## second transition state in the aqueous oxidation of the Ge-Ge bond of Ge(OH)2F-GeH3 (a cluster model of germanium) by peracetic acid, 3 further explicit waters, etchant at 1 mol/L, multistep oxidation; at this point: Ge-O forms
ωB97M-V/SMD//B3LYP-D4 results
Wiberg bond order between the central Ge and the leaving Ge: 0.90
intrinsic atomic orbital partial charge on the central germanium atom: 1.34 e
leaving-germanium IAO charge: 0.26 e
Wiberg index for the partially formed Ge-O bond: 0.10

## bilayer of GaSe-type Ga2SSe (Se-Ga-Ga-S from the bottom) on HfS2 sliding from AbC AbbA to AbC BccB stacking, sites labeled bottom to top, uppercase for anions and lowercase for cations, strained to the same lattice parameter
r²SCAN+rVV10 results
remark: not checked against measurements; the shear stress is rough
peak interlayer shear stress (out of AbC AbbA stacking): 334 MPa

## Ga-Zn-O in the amorphous phase (Ga:Zn at. ratio 1:5), O atom (bonded to 1 Ga and 3 Zn; 3.74 Å from the defect) at an O vacancy (charge 0; the missing O was bonded to 2 Ga and 1 Zn; nearest metals Ga at 1.5 Å, Ga at 1.5 Å, Zn at 2.1 Å, Zn at 3.0 Å and Zn at 3.4 Å)
r2SCAN meta-GGA results
remark: not checked against measurements; a learned potential made the glass; with the core hole its sign may differ
initial-state O 1s core-level shift (CLS) from the mean O binding energy in the defect-free film: 0.12 eV
initial-state O 1s core-level shift (CLS) from the same atom's binding energy in the pristine structure: 0.04 eV

## α-AlF3(01-12) at its fivefold site, ligand transfer F* + SiCl(CH3)3 → Cl* + SiF(CH3)3, which hands Cl to a top Al atom (originally bonded to 5 F), 1.92 nm² cell
r²SCAN+rVV10 results
remark: the ligand ends on another atom
difference in zero-point vibrational energy between the separated products and the separated reactants: 0.00 eV

## acidic Hf–N hydrolysis of Hf(OH)₃-NHHf(OH)₃ (oxidized Hf nitride surface cluster) with H₃O⁺(aq), hydrolysis in 1 M etchant with 3 extra explicit solvent waters
ωB97M-V/C-PCM//B3LYP-D4 results
remark: this method missed its lab check; includes the metal's uptake of water; the metal may hold too few waters; forms with a further bridge, which can be much lower, were left out
Gibbs free energy of the reactant complex relative to the separated reactants at 25 °C: -238.8 kJ/mol

## gas-phase dissociative ionization e⁻ + Hf(vinyl)(NMe2)3 → Hf(vinyl)(NMe2)2 + NMe2⁺ (rearranged) + 2 e⁻
PBE0-D3(BJ)//ωB97X-D3(BJ) results
remark: not checked against measurements
thermodynamic energy threshold E_thr at 0 K: 9.90 eV

## hydroxylated α-cristobalite SiO₂(101) (single silanols, 4.9 OH/nm²), reaction O-SiHMe2* + H2O → O-SiMe2(OH)* + H2 (co-reactant's ligand exchange; following O-H* + SiH2Me2 → O-SiHMe2* + H2; the grafted Si is bonded to one O of the surface), calculated in a cell of 1.63 square nanometers
HSE06-D3(BJ)//r²SCAN+rVV10 results
remark: not checked against measurements
pre-reaction adsorption energy (negative = energetically favorable): -0.65 eV
energy of the separated products relative to the separated reactants: -1.29 eV
ΔE_rxn from separated reactants to products still adsorbed on the surface: -1.38 eV
energy change on desorption of the product molecule (adsorbed → gas): 0.09 eV

## non-crystalline In–Ga–Zn oxide with [In]:[Ga]:[Zn] = 5:1:6, In atom (bonded to 6 O; 3.63 Å from the defect) at an O vacancy holding two H (charge 0; as two H on metals; the missing O was bonded to 1 In and 2 Zn; nearest metals Zn at 1.9 Å, In at 2.1 Å, Zn at 2.1 Å, Zn at 2.8 Å and Zn at 3.0 Å)
r2SCAN meta-GGA results
remark: not checked against measurements; a learned potential made the glass; includes a lasting rearrangement of the glass; with the core hole its sign may differ
initial-state In 1s core-level shift (CLS) from the mean In binding energy in the defect-free film: 0.01 eV
initial-state In 1s core-level shift (CLS) from the same atom's binding energy in the pristine structure: 0.13 eV

## otherwise H-covered 4H-SiC(112̄0), reaction H(g) + CH3* → CH4(g) (abstraction by a radical) at a surface Si atom, H on an adjacent C, 1.07 nm² surface cell
transition-state theory on RPBE//r²SCAN+rVV10 results
remark: r2SCAN+rVV10 missed its lab check on barriers
log10 of the reaction rate per free site in s⁻¹ from the gas at 1 Torr and 1100 °C: 2.5
log10 of the reaction rate per free site in s⁻¹ from the gas at 1 Torr and 1350 °C: 2.9
log10 of the reaction rate per free site in s⁻¹ from the gas at 1 Torr and 1600 °C: 3.3

## SiH₃Br adsorbate on a Mo/Si-terminated (110) slab of tetragonal MoSi₂
RPBE//rev-vdW-DF2 results
remark: the same calculation in rev-vdW-DF2 missed its lab check on binding energies
harmonic ΔG_ads at 200 °C, 10 Pa: 0.35 eV
harmonic ΔG_ads at 300 °C, 10 Pa: 0.60 eV
harmonic ΔG_ads at 400 °C, 10 Pa: 0.84 eV

## α-alumina (No. 167), interstitial Ni atom (Niᵢ), total spin moment of 1 μB in the +3 charge state and 2 μB in the +2 charge state
DD-r²SCAN results
remark: such values missed their lab check
relaxation energy in charge state +3, from the equilibrium geometry of charge state +2: 1.44 eV
Huang–Rhys factor S for relaxation in charge state +3 from the geometry of charge state +2: 19
effective harmonic phonon energy of the q = +3 potential energy curve in the +3/+2 configuration coordinate diagram: 68 meV
relaxation energy in charge state +2, from the equilibrium geometry of charge state +3: 1.64 eV
Huang–Rhys factor S for relaxation in charge state +2 from the geometry of charge state +3: 22
effective harmonic phonon energy of the q = +2 potential energy curve in the +3/+2 configuration coordinate diagram: 69 meV

## reaction CH3OH* → CH3* + OH* on Rh(111) precovered with 1.3 hfac per nm², 1.57 nm² cell, hfac: hexafluoroacetylacetonate
optB88-vdW//rev-vdW-DF2 results
remark: not checked against measurements
surface reaction energy ΔE, each adsorbate in its own cell: 0.13 eV

## single-layer HfSe₂ stacked on polar single-layer Al₂Se₃ with the α-In₂Se₃ structure, 1×1 HfSe₂ on the octahedral side of a 1×1 polar layer, the latter strained to match with its dipole pointing away from the interface
optB86b-vdW results
remark: not checked against measurements; sensitive to the choice of valence shells
interlayer cohesive energy: 21.62 meV/Å^2
interlayer separation measured between the facing planes of atoms: 3.100 Å

## normal spinel magnesium aluminate, Gd atom occupying a Mg lattice site (GdMg)
r2SCAN meta-GGA results
r_min(Gd–O), charge state q = 0: 2.06 Å
Gd off-site displacement, q = 0: 0.24 Å

## (2×1)-reconstructed Ge(100) surface with one Ge–OH and one Ge–H per dimer, all Ge–OH on the same side of the row, Cl atom (in ClF, which has no bond to the surface; bonded to F) of reacted ClF3 (split into ClF (with no bond to the surface) and 2 × F (on Ge)), coverage 0.78 × 10¹⁴ cm⁻²
r²SCAN+rVV10 results
remark: other products may be lower
length of the Cl–F bond: 1.68 Å
vertical position with respect to the top non-H surface atom prior to adsorption: 0.8 Å

## interstitial oxygen near the 4H-SiC(0001)/Al₂O₃ interface, 5.2 Å into the amorphous Al2O3 from interface 2, the C face, (000-1), of 4H-SiC against Al2O3, bonded to 2 Al at charge 0, bonded to 3 Al at charge -2, Fermi level at the VBM of 4H-SiC, against O2 molecules
HSE06 hybrid DFT results
remark: one site in one model; not checked against measurements
formation energy of the -1 charge state: 1.45 eV

## H interstitial near the amorphous Al₂O₃/bixbyite In₂O₃(001) interface, depth 1.3 Å in bixbyite In₂O₃ (from interface 2), 1 O neighbours at q = +1, 1 In neighbours at q = -1
HSE06 hybrid DFT results
remark: one site in one model; one charge is only metastable; its depth differs with its charge; this method missed its lab check
ε(+1/-1) − E_VBM of bixbyite In₂O₃: 3.96 eV
transition level below conduction band of bixbyite In2O3 (+1/-1): -1.35 eV
ε(+1/-1) − E_VBM, a-Al₂O₃: 3.50 eV
E_CBM(a-Al₂O₃) − ε(+1/-1): 1.94 eV

## Au (Fm-3m), Y on Au's site
PBEsol on r²SCAN geometries results
remark: not checked against measurements
dissolution energy of Y, referenced to bulk Y: -2.65 eV

## m-zirconia, pair made of an interstitial H atom and an Y atom occupying a Zr lattice site (Hᵢ–Y_{Zr}), -1 charge state, S = 1/2, symmetry close to C1
PBEsol on HSE06 geometries results
remark: this charge is never the stable one
net spin magnetization summed over all H sites: 0.01 electrons
net spin magnetization summed over all O sites: 0.31 electrons
net spin magnetization summed over all Y sites: 0.00 electrons
net spin magnetization summed over all Zr sites: 0.68 electrons

## chlorinated rutile TiO2(110), with 2.6 terminal Cl and 2.6 bridging Cl per nm², etch step *TiCl2 + *O + HF(g) + HF(g) → *TiCl2-F + *O-H + HF(g), where F is shared with Ti (HF splitting its H-F bond over TiCl2 and O, with a second HF as the proton's relay), at a site where one Ti atom starts bonded to O at 1.83, O at 1.84, O at 1.96, O at 2.01, Cl at 2.47, Cl at 2.50 Å, 1.15 nm² cell
r²SCAN+rVV10 results
remark: not checked against measurements; includes the strain of a crowded layer; other bonds change too; sensitive to the slab's thickness; the product isn't quite the equation's
net reaction energy including product desorption, relative to the separated reactants: -0.64 eV
reaction energy to the adsorbed products, referenced to the separated reactants, excluding desorption: -1.74 eV
energy of the desorbed gaseous product relative to its adsorbed state: 1.10 eV

## H₂O₂ adsorbed on the clean m-HfO₂(001) surface, 0.95 intact molecules per nm²
HSE06-D3//r²SCAN+rVV10 results
remark: the surface is metastable, as it has a lower form; at best metastable, as a reacted form is lower in r2SCAN+rVV10; a bond of the surface opens
E_slab+ads − E_slab − E_ads,free: -1.77 eV

## a single S adatom on Ru(10-10)
RPBE results
remark: not checked against measurements; the program warned about an electronic state; the slab's magnetism may be an artefact
adatom adsorption energy, E_ads = E(slab+atom) − E(slab) − E(atom): -5.420 eV

## clean (001) face of TiSi₂ in the C54 structure, surface Ti atom (bonded to 8 Si, and to Cl and Mo of the adsorbate; level with the adsorbate-free surface's top heavy atom; one of 2 alike) beside intact adsorbed MoCl5, coverage 0.64 × 10¹⁴ cm⁻²
PBEsol ΔSCF on r²SCAN+rVV10 geometries results
remark: its lab check passed, but had no case like this; the thin slab distorts; the surface is metastable, as it has a lower form; its calibration, in a metal, may not carry over; at best metastable, as a reacted form is lower
Ti 2p3/2 core-level binding energy (CLBE, Fermi-level reference, aligned to one measured peak): 453.99 eV

## HfAl₂O₅ (amorphous), one N2 molecule, at the migration bottleneck of one glass model, centred 1.89 Å from the nearest atom before gas insertion, tightest contact 2.03 Å from guest N to host O
rev-vdW-DF2 on r²SCAN+rVV10 geometries results
remark: not checked against measurements; a learned potential made the glass; for the intact gas, which may also react with the glass; the gas reacts beyond the saddle; the gas is partly an ion, which semilocal DFT favours; a lower path may be missing
bottleneck energy of the easiest permeation path through the glass, relative to the permeant in vacuum: 5.39 eV
E_a for diffusion (highest transition state on the easiest route through the glass vs. the most stable site): 4.49 eV

## amorphous In-Ga oxide (In:Ga = 2:1), O atom (neighbours Ga at 1.93 Å (which has 4 O), In at 2.11 Å (5 O), In at 2.28 Å (6 O), In at 2.44 Å (6 O)), defect-free, quenched sample 6, 1 eV broadening, energy scale calibrated to ZnO's measured peak
r²SCAN with a full core hole results
remark: such values missed their lab check; a learned potential made the glass
photon energy at which the O K-edge absorption cross section first reaches 0.25 Mb: 532.04 eV
absorption-weighted mean photon energy ⟨E⟩ at the O K edge from 528 to 548 eV: 538.40 eV
oxygen K-edge absorption peak energy (1st of 2 peaks): 533.6 eV
energy position of oxygen K-edge XANES peak 2 of 2: 539.3 eV

## clean (100) surface of MgO, F atom (bonded to 2 Mg of the surface) of reacted XeF2 (split into Xe (with no bond to the surface) and 2 × F (on Mg)), coverage 0.71 × 10¹⁴ cm⁻²
r²SCAN ΔSCF on r²SCAN+rVV10 geometries results
remark: not checked against measurements; other products may be lower
F 1s core-electron binding energy shift (ΔCEBE) relative to F bound to Xe in an isolated XeF₂ molecule: -3.63 eV
initial-state term of ΔE_B(F 1s) relative to F attached to Xe in XeF₂ gas: -3.55 eV
F 1s BE shift due to final-state effects, referenced to F bound to Xe in XeF₂ vapor: -0.08 eV

## Ga-Zn-O in the amorphous phase (Ga:Zn at. ratio 5:1), H atom (neighbours Ga at 1.74 Å (which has 4 O), Ga at 1.78 Å (4 O); nearest O at 2.43 and 2.44 Å) at an O vacancy holding one H (charge +1; as H on metal; the missing O was bonded to 3 Ga; nearest metals Ga at 1.8 Å, Ga at 1.8 Å, Ga at 2.0 Å, Zn at 2.9 Å and Ga at 3.0 Å)
HSE06 on r²SCAN geometries results
remark: such values missed their lab check, which had only other elements; a learned potential made the glass
C_Q(²H): 0.072 MHz
asymmetry η_Q of the quadrupole coupling tensor: 0.02

## zinc-blende gallium arsenide (No. 216), pair made of an interstitial H atom and a N atom occupying an As lattice site (Hᵢ–N_{As}), total spin moment of 0 μB in the +1 charge state and 1 μB in the 0 charge state
HISS results
configuration coordinate displacement ΔQ for the +1/0 transition: 3.93 amu^½ Å
largest atomic displacement between the +1 and 0 charge states: 0.43 Å

## otherwise H-covered Si(001)-2×1, band of the rock of GeH3 bonded to Ge (mixed with the rock of GeH3 bonded to Si; 2 modes per cell) at the reacting site after the step Ge2H6(g) → GeH3* + GeH3* (at the two atoms of one dimer (bare Si and bare Ge)), 2.4 nm² cell
DFT (PBEsol) results
remark: the product may have lower forms
ω_harm (intensity-weighted mean): 436 cm⁻¹

## MoC (P-6m2), interstitial V
RPBE on r²SCAN geometries results
remark: not checked against measurements
dissolution energy of V, referenced to bulk V: 6.32 eV

## ZrSiO₄ (zirconium silicate) (No. 141), N atom occupying an O lattice site (NO), charge +3, spin 1, about C1 symmetry, nucleus: O with 1 Si at 1.63 Å and 2 Zr at 2.12 to 2.35 Å, 2.7 Å from the atom with the most spin
HSE06 hybrid DFT results
remark: this charge is never the stable one; a lower, rearranged state exists
isotropic ¹⁷O hyperfine constant A_iso: -4.43 MHz
electron–nuclear dipolar coupling constant T for ¹⁷O (A∥ = A_iso + 2T): -2.26 MHz
e²qQ/h for ¹⁷O: -2.97 MHz
asymmetry of the EFG tensor: 0.83
spin-up minus spin-down electron count in the atom's Voronoi cell: 0.024 electrons
atomic s spin population ρ_s (PAW sphere): 0.001 electrons

## zinc-blende boron phosphide (No. 216), interstitial Ni atom (Niᵢ), 1 × 10²⁰ cm⁻³ defects in the +1 charge state, 1 unpaired electron each, excluding scattering by free carriers
r²SCAN + T-matrix and Boltzmann transport results
remark: this method missed its lab check on dopants that give free carriers; leaves out scattering by the defect's spin or reorientation; sensitive to a small gap between the defect's levels
average phonon-defect relaxation rate 1/τ at 1.5 THz, force-constant change only: 0.15 ns⁻¹
average phonon-defect relaxation rate 1/τ at 2 THz, force-constant change only: 0.50 ns⁻¹
average phonon-defect relaxation rate 1/τ at 3 THz, force-constant change only: 2.9 ns⁻¹
average phonon-defect relaxation rate 1/τ at 4 THz, force-constant change only: 12 ns⁻¹
average phonon-defect relaxation rate 1/τ at 6 THz, force-constant change only: 85 ns⁻¹
average phonon-defect relaxation rate 1/τ at 8 THz, force-constant change only: 82 ns⁻¹